formula	space group	case	functional	remark	result
bare (111)-oriented copper surface	-	adsorbed product of the step SiH4 → SiH3* + H*, surface coverage 1.14 nm⁻²	r2SCAN on r2SCAN+rVV10 geometries	the product may have lower forms	work function with the adsorbate 4.72 eV
Si(100)-(2×1) with every dimer capped by one OH and one H, the OH groups aligned on one side of the row	-	C atom (in CH3; bonded to 3 H, and to Si of the surface) of reacted AlMe3 (split into C2H7AlO (with OH from the slab, on O) and CH3 (on Si)), surface coverage 0.85 nm⁻²	HSE06 ΔSCF on r2SCAN+rVV10 geometries	not checked against measurements; other products may be lower	core-level C 1s binding-energy shift (relative to C bonded to 3 H and Al in gaseous AlMe3) -1.09 eV
indium gallium oxide (amorphous, 1 In per 1 Ga)	-	O atom (neighbours In at 2.05 Å (which has 6 O), In at 2.05 Å (4 O), In at 2.14 Å (7 O), Ga at 2.25 Å (5 O); 3.05 Å from the defect) at an O vacancy (charge +1; the missing O was bonded to 3 In; nearest metals In at 2.0 Å, In at 2.0 Å, In at 2.4 Å, Ga at 3.2 Å and In at 3.5 Å)	r2SCAN	not checked against measurements; a learned potential made the glass; this form is never the stable one in HSE06	isotropic ¹⁷O hyperfine coupling -57.3 MHz; principal ¹⁷O hyperfine value (smallest in size) -47.5 MHz; principal ¹⁷O hyperfine value (middle in size) -47.7 MHz; principal ¹⁷O hyperfine value (largest in size) -76.8 MHz
conversion of adsorbed CH2CHC(C)O and adsorbed oxygen into adsorbed CHCHC(C)O and adsorbed OH on Mo(321)	-	-	harmonic transition-state theory on optB88-vdW//rev-vdW-DF2	the same calculation in rev-vdW-DF2 missed its lab check on barriers	log10 of the forward rate constant in s⁻¹ (200 °C, per site at unit coverages) 0.0; log10 of the forward rate constant in s⁻¹ (300 °C, per site at unit coverages) 2.2; log10 of the forward rate constant in s⁻¹ (400 °C, per site at unit coverages) 3.7; log10 of the backward rate constant in s⁻¹ (300 °C, per site at unit coverages) 4.1
the reaction CH2CHCHCH* → CHCHCHCH* + H* on Si-terminated C54-TiSi2(111)	-	-	harmonic transition-state theory on r2SCAN+rVV10//rev-vdW-DF2	the same calculation in rev-vdW-DF2 missed its lab check on barriers; the surface itself rearranges	log10 of the forward rate constant in s⁻¹ (200 °C) 2.9; log10 of the forward rate constant in s⁻¹ (300 °C) 4.7; log10 of the forward rate constant in s⁻¹ (400 °C) 6.0; log10 of the backward rate constant in s⁻¹ (300 °C, per site at unit coverages) 5.1
the gas-phase dissociation GeCl3(NEt2) → GeCl3 + NEt2	-	-	r2SCAN-D4//ωB97X-D3(BJ)	not checked against measurements	bond dissociation energy at 0 K 2.71 eV
cubic GaAs	-	Na(Ga)	DD-RSH-CAM	may be too deep	zero phonon line (electron capture at charge -1) 0.80 eV; relaxation energy (electron capture at charge -1) 0.21 eV; mean phonon energy (electron capture at charge -1) 19 meV; classical barrier to nonradiative capture (electron capture at charge -1) 0.40 eV; emission peak if radiative (electron capture at charge -1) 0.59 eV; emission width at 300 K (electron capture at charge -1) 0.25 eV
Si2ON2	Cmc21, no. 36	F(N)	HSE06	-	distance from the F atom to its nearest neighbour, Si (charge -2) 1.92 Å; displacement of the F atom from the lattice site (charge -2) 1.92 Å
isolated Ar⁰–Sc⁰ atom pair	-	lowest electronic state found, relative to the separated-atom limit	scalar-relativistic ωB97M-V	not checked against measurements	interaction energy (1.1 Å apart) 62.73 eV; interaction energy (1.2 Å apart) 43.91 eV; interaction energy (1.3 Å apart) 31.00 eV; interaction energy (1.4 Å apart) 21.93 eV; interaction energy (1.5 Å apart) 15.44 eV; interaction energy (1.6 Å apart) 10.80 eV
β-Si3N4	P63/m, no. 176	nearest-neighbor Va(Si)–Va(N) pair, N site with Si coordination number 3 and average bond distance 1.73 Å, supercell moment 0 μB for charge -1, 1 μB for charge -2, metastable atomic arrangement for charge -1	DD-r2SCAN	a lower electronic state was found; one charge is never the lowest (negative U); such values missed their lab check	relaxation energy (charge -1, from the geometry of charge -2) 0.44 eV; Huang Rhys factor (charge -1, from the geometry of charge -2) 5.7; effective phonon energy (charge -1, along the -1/-2 configuration coordinate) 57 meV; relaxation energy (charge -2, from the geometry of charge -1) 0.53 eV; Huang Rhys factor (charge -2, from the geometry of charge -1) 6.3; effective phonon energy (charge -2, along the -1/-2 configuration coordinate) 69 meV
AlMe3 adsorbed on bare Ru(10-10)	-	coverage 1.09 per nm², reacted: split into AlCH3 (on Ru) and 2 × CH3 (on Ru), 2 Al-C bonds opened	vdW-DF2	the same calculation in r2SCAN+rVV10 missed its lab check; counts from the monomer, though the vapour can be largely dimers; other products may be lower	reactive adsorption energy from the gas (negative if exothermic) -2.08 eV
2H-MoS2	P63/mmc, no. 194	In(Mo), atoms exchanged with reservoirs of the pure elements	r2SCAN+rVV10 with HSE06 band edges	a lower state may be missing; not checked against measurements	formation energy with Fermi level in mid gap 4.89 eV; most stable charge with Fermi level in mid gap -1 e
gas-phase reaction Ge(allyl)2 → Ge(allyl) + allyl	-	-	a collision-limit estimate on PBE0-D3(BJ)	not checked against measurements	log10 of an upper bound on the high-pressure rate constant in s⁻¹ (200 °C) -2.1; log10 of an upper bound on the high-pressure rate constant in s⁻¹ (300 °C) 1.6; log10 of an upper bound on the high-pressure rate constant in s⁻¹ (400 °C) 4.2
β1-Cu3Al	-	-	r2SCAN	not checked against measurements; the lattice has imaginary phonons at 295 K in one or more functionals	share of the projected density of states at the Fermi level (Cu s orbitals) 12 %; share of the projected density of states at the Fermi level (Cu p orbitals) 13 %; share of the projected density of states at the Fermi level (Cu d orbitals) 31 %; share of the projected density of states at the Fermi level (Al s orbitals) 6 %; share of the projected density of states at the Fermi level (Al p orbitals) 38 %
O vacancy with two H inside, in amorphous InGaO (cation ratio In:Ga = 1:5)	-	site average	HSE06 (relaxed in HSE06)	a learned potential made the glass; not checked against measurements	reaction energy per H of filling the vacancy from H2 gas (negative if favourable) (charge 0 when empty and 0 when filled, Fermi level at the conduction band minimum) 0.06 eV; reaction energy per H of filling the vacancy from H2 gas (negative if favourable) (charge +2 when empty and 0 when filled, Fermi level at the conduction band minimum) -0.31 eV
clean amorphous HfO2 surface	-	ligand transfer O* + TiF4 → O-TiF3* + F*, which hands F to a top Hf atom (originally bonded to 5 O), surface area of 1.19 nm² per cell	RPBE//r2SCAN+rVV10	not checked against measurements; a higher saddle may lie on the way; one patch of a glass that a learned potential made	transition-state energy (relative to the separated reactants) -0.73 eV; reverse barrier 0.21 eV
tetragonal (P42/nmc) ZrO2:Mg with Mg at a cation-site fraction of 3.12% and compensating V_O at an O-site fraction of 1.56%	-	in-plane lattice fixed to the polar phase's (111) plane at +1% biaxial strain, most stable orientation of this phase, one Zr31MgO63 special quasirandom structure	r2SCAN+rVV10	this method missed its lab check	energy relative to the polar Pca21 film 14.1 meV per formula unit
a-Al2O3 slab with 7.2 surface OH per nm²	-	reaction C6H13S* + H2 → HexSH + H* at a full inhibitor layer of hexanethiol (bound by HexSH + OH* → C6H13S* + H2O; 4.5 per nm²), 1.11 nm² supercell, gas pressure 10 Pa	transition-state theory on r2SCAN+rVV10	this method missed its lab check on layers' densities and losses; an upper limit; one patch of a glass that a learned potential made; the slab has a lower form	log10 of the reaction probability per collision (250 °C) -18.8
gaseous FeH2	-	name: iron dihydride	binary-encounter-Bethe (BEB) theory on Hartree-Fock orbitals with an ωB97M-V threshold	not checked against measurements; Hartree-Fock's electronic state may differ from DFT's	electron-impact ionization rate coefficient (Maxwellian electrons, kT = 2 eV) 1.7e-16 m³/s; electron-impact ionization rate coefficient (Maxwellian electrons, kT = 3 eV) 1.4e-15 m³/s; electron-impact ionization rate coefficient (Maxwellian electrons, kT = 5 eV) 8.1e-15 m³/s; electron-impact ionization rate coefficient (Maxwellian electrons, kT = 10 eV) 3.7e-14 m³/s
HfZrO4	Pc, no. 7	nearest-neighbor C(O)–C(O) pair, polar orthorhombic phase, Hf and Zr in alternate (001) planes, charge 0, at a 4-fold site of O, C1 symmetry, local vibrational mode: the only one, mainly a stretch of C-C	r2SCAN	its lab check passed, but had no case like this	isotope shift of the harmonic wavenumber (¹³C in place of ¹²C at both of the defect's C) -55.1 cm-1
cubic ReO3	Pm-3m	r2SCAN structure	PBEsol + Boltzmann transport with a constant mean free path	not checked against measurements	transverse orbital magnetoresistance Δρ/ρ (averaged over three axes, with field times mean free path at 100 T nm) 0.35 %; transverse orbital magnetoresistance Δρ/ρ (averaged over three axes, with field times mean free path at 1000 T nm) 12 %; longitudinal orbital magnetoresistance Δρ/ρ (averaged over three axes, with field times mean free path at 100 T nm) 0.080 %; longitudinal orbital magnetoresistance Δρ/ρ (averaged over three axes, with field times mean free path at 1000 T nm) 1.8 %
wurtzite AlN	P63mc, no. 186	nearest-neighbor Va(Al)–C(N) pair, charge -1, spin 1/2, about Cs symmetry, nucleus: Al with 4 N at 1.87 to 1.89 Å, 1.87 Å from the atom with the most spin, mean of 2 alike	PBEsol on HSE06 geometries	this charge is never the stable one; the isotropic part lacks core polarization	isotropic ²⁷Al hyperfine coupling a -21.9 MHz; axial ²⁷Al hyperfine coupling b (A∥ = a + 2b) 0.95 MHz
in-layer Cr interstitial defect in free-standing ML 2H-MoSe2	-	-	HSE06	the same atoms are lower as another defect; a hybrid suits the metal reservoir poorly; not checked against measurements	formation energy when neutral (from bcc Cr) 3.83 eV
GaP	F-43m, no. 216	P vacancy at an intrinsic stacking fault on the (111) plane, q = +1	HSE06 on r2SCAN geometries (VASP)	not checked against measurements; a lower structure may be missing; uncertain by about 0.005 eV from the potential step across the fault	segregation energy (on the site nearest the fault plane, negative if bound, from the side of the polar fault on which the guest's energy is lower) -0.079 eV
gaseous Ir(CH3CH(CH3)O)F5	-	-	ωB97X-D3(BJ)	-	dipole moment 5.83 D
gaseous SiHFBr2⁻	-	doublet, anion of: dibromofluorosilane	ωB97X-D3(BJ)	-	F-Si-H angle 105 degrees
(110)-stacked superlattice of perovskite-structured SrTiO3 and BaTiO3	-	1:1 cation layers per repeat, no external stress	r2SCAN+rVV10	not checked against measurements	energy relative to 0.5 perovskite SrTiO3 + 0.5 perovskite BaTiO3 30.9 meV per formula unit
amorphous In-Ga-Zn oxide (In:Ga:Zn = 3:1:1)	-	O atom (bonded to 1 In, 1 Ga and 2 Zn; 2.54 Å from the defect) at an O vacancy holding one H (charge +1; as H on metal; the missing O was bonded to 1 In and 3 Zn; nearest metals Zn at 2.0 Å, Zn at 2.1 Å, Zn at 2.4 Å, In at 2.5 Å and In at 3.0 Å)	r2SCAN	such values missed their lab check; a learned potential made the glass	quadrupole coupling C_Q of ¹⁷O -3.00 MHz; field-gradient asymmetry η 0.81
the reaction P2* → 2 P* on Al-terminated θ-CuAl2(001)	-	-	optB88-vdW//rev-vdW-DF2	the same calculation in rev-vdW-DF2 missed its lab check; the surface itself rearranges	activation barrier from the adsorbed reactant 0.30 eV
the aqueous equilibrium [Sb(OH)4(H2O)2]⁺ ⇌ [Sb(OH)5(H2O)] + H⁺	-	-	DLPNO-CCSD(T)/CBS//B3LYP-D4 plus ωB97M-V/SMD solvation with no outer waters and a literature proton hydration energy	the same calculation in ωB97M-V/SMD missed its lab check; the method's mean absolute error on like measurements is 4.4 log units	pKa at 25 °C -5.1
bcc Mo(110) / 1 atomic plane of hcp Ti(0001) / bcc Mo(110) junction	-	layers bottom-up, 15:14:15 surface cells, max. strain 0.9%, close-packed directions parallel	LAK + Landauer transport	the same calculation in r2SCAN missed its lab check on sharp joins of pure metals; an idealized interface; a layer is distorted or partly rebuilt	specific resistance 0.790 fΩ m²; mean electron reflection probability 46.5 %; Landauer conductance per area 0.5889 ×10¹⁵ S/m²
oxygen vacancy with incorporated hydrogen near the interface between amorphous Al2O3 and the amorphous InGa3Zn2O8 beneath it	-	z = 0.7 Å into amorphous Al2O3, with z = 0 at interface 1	HISS	one site in one model; a lower structure may be missing; the passivant doesn't stay bonded at the defect; includes a wider rearrangement of the stack; not checked against measurements	passivation reaction energy (negative if exothermic) exchanging atoms with H2 molecules (Fermi level at mid-gap of amorphous InGa3Zn2O8) -2.67 eV